Simulation summary

- CrBaSb2 (I4/mmm): r2SCAN density of states within about 0.2 eV of the Fermi level 0.646 states/eV per atom, largest spin moment on one atom 3.647 μB
- Co6RuW (P-6m2): PBEsol density of states within about 0.2 eV of the Fermi level 1.105 states/eV per atom, spin polarisation near the Fermi level 13.02 %, largest spin moment on one atom 0.599 μB
- B5P3Sb2 (R3m), lattice fixed to that of B5P3As2: PBEsol density of states within about 0.2 eV of the Fermi level 0.050 states/eV per atom
- NiAs-type SnAu, under biaxial strain of -4.5% in the (11-20) plane: WC density of states within about 0.2 eV of the Fermi level 0.365 states/eV per atom, energy relative to the unstrained cell 41.01 meV/atom, mean in-plane stress, positive in tension -6.459 GPa
- Mn (Fm-3m), at 6 GPa: AM05 (remark: doubtful) density of states within about 0.2 eV of the Fermi level 1.403 states/eV per atom, mean Fermi velocity 4.225 10⁵ m/s
- TiW3ZrC5 (R3m), under biaxial strain of -1.2% in the (0001) plane: PBEsol density of states within about 0.2 eV of the Fermi level 0.444 states/eV per atom, mean in-plane stress, positive in tension -5.720 GPa
- Ag2CuSn (P-6m2), at 8 GPa: MS2 density of states within about 0.2 eV of the Fermi level 0.318 states/eV per atom
- hcp Hf, under biaxial strain of +0.75% in the (10-10) plane: r2SCAN density of states within about 0.2 eV of the Fermi level 0.667 states/eV per atom, mean Fermi velocity 4.573 10⁵ m/s, energy relative to the unstrained cell 1.622 meV/atom, mean in-plane stress, positive in tension 1.520 GPa